Calculated properties

Calculations on a suspended 0.61 nm diameter [0001]-oriented nanowire of intermetallic Cu2Al3 (P-3m1, trigonal) (Al6Cu4 per period, 10 atoms in total) with RPBE on rescaled r2SCAN geometries (remark: not checked against measurements; partly reconstructed from the ideal cut) yield an excess energy over the bulk crystal (0 K) of 0.716 eV/atom and an excess energy per nominal surface area (0 K) of 1.16 J/m².